DFT results

DFT (r2SCAN) gives Sc7Sn3C2 [Cmmm] a Sc 3d PDOS per atom integrated over occupied states of 1.8, a centroid of the occupied Sc 3d PDOS (EF = 0) of -2.35 eV, a Sn 5s PDOS per atom integrated over occupied states of 1.4, a centroid of the occupied Sn 5s PDOS (EF = 0) of -7.95 eV, a Sn 5p PDOS per atom integrated over occupied states of 3.3 and a centroid of the occupied Sn 5p PDOS (EF = 0) of -2.67 eV.
r²SCAN+rVV10 gives Ba2S2Se2Ta [No. 139] a N_5d(EF) of Ba in states/(eV·Ba atom) of 0.074, a N_5d(EF) of Ta in states/(eV·Ta atom) of 1.17, a N_4p(EF) of Se in states/(eV·Se atom) of 0.12 and a N_3p(EF) of S in states/(eV·S atom) of 0.079.
DFT (r2SCAN) gives Heusler AlCu2Hf a Cu–Al nearest-neighbor distance of 2.67 angstrom and a Cu–Hf nearest-neighbor distance of 2.67 angstrom.
r²SCAN+rVV10 predicts that AlBa6Sb2 [No. 189] has an elastic stiffness constant C11 of 30.6 GPa, an elastic stiffness constant C12 of 26.7 GPa, an elastic stiffness constant C13 of 12.6 GPa, an elastic stiffness constant C33 of 38.3 GPa and an elastic stiffness constant C44 of 17.0 GPa.
hybrid DFT (HSE06) predicts that Y2Pd2O7 [Fd-3m] has a computed minimum direct energy gap of 2.97 eV and a computed Eg (with SOC) of 2.65 eV.
DFT (r2SCAN) gives Zr2Ru5Si2Sb [P4/mbm] a DOS at the Fermi level (SOC included) of 0.33 per eV per atom.
DFT (r2SCAN) gives MnPd3In [C2/c] a Mn–Pd nearest-neighbor distance of 2.68 angstrom and a Pd–In nearest-neighbor distance of 2.71 angstrom.
r²SCAN+rVV10 gives Ge2HgS2 [No. 166] a conduction-band effective mass parallel to the ab plane of 0.28 m_0 and an effective electron mass in the c direction of 0.37 m_0.
DFT (r2SCAN) gives C2SbSiZr4 [No. 187] a free-carrier plasma energy without interband screening of 4.55 eV, an unscreened plasma energy (minimum over polarisation directions) of 3.30 eV, a lowest plasmon energy ħω_pl of 18.38 eV, a solar absorptance αs (opaque) of 44 %, a light transmittance τv of a 10 nm layer of 28 % and a hyperbolic spectral bandwidth Δ(ħω) of 0.00 eV.
DFT (r2SCAN) gives BaCdF6Rb2 [No. 14] an EFG tensor eigenvalue Vzz for Rb of -2.83 ×10²¹ V/m², a Rb quadrupolar asymmetry parameter ηQ of 0.45, a Rb NQCC (absolute value) of 9.14 MHz, a highest Rb NQR frequency of 4.72 MHz, an EFG tensor eigenvalue Vzz for Ba of 2.93 ×10²¹ V/m² and a Ba quadrupolar asymmetry parameter ηQ of 0.30.
r²SCAN shifted to the HSE06 gap predicts that AlBMg2O5 [No. 55] has an index of refraction for a-polarized light (589 nm) of 1.69, an index of refraction for b-polarized light (589 nm) of 1.69 and a refractive index n in the crystallographic c direction at λ = 589 nm of 1.66.
DFT (r2SCAN) predicts that Ga7Y3Zn2 [No. 65] has a ⟨q_Bader⟩(Y) of 1.60 e, a ⟨q_Bader⟩(Zn) of -0.45 e and a ⟨q_Bader⟩(Ga) of -0.56 e.
GW (G₀W₀@r²SCAN) predicts that monoclinic aluminum niobate has a computed minimum direct energy gap of 6.15 eV, a quasiparticle weight at the valence band maximum of 0.77, a Z factor at the conduction band edge of 0.80, a computed Eg (with SOC) of 5.93 eV and a computed direct band gap with SOC of 6.15 eV.
r²SCAN+rVV10 shifted to the HSE06 gap gives MgIn2Se4 (magnesium indium selenide) [No. 166] a refractive index in the long-wavelength limit of 2.54, an ε∞ of 6.47, a refractive index n (λ = 589 nm) of 2.78, a birefringence Δn at long wavelengths of 0.218, a birefringence (λ = 589 nm) of 0.401 and a direct absorption edge (α = 1 μm⁻¹) of 1.92 eV.
hybrid DFT (HSE06) predicts that Ce2N6NdY3 [No. 12] (remark: 4f moments left out) has a max abs(m) in Ce atomic spheres of 0.80 μ_B.
hybrid DFT (HSE06) predicts that Al12B4FeMg3O36Si4 [No. 6] has a max abs(m) in Fe atomic spheres of 3.40 μ_B.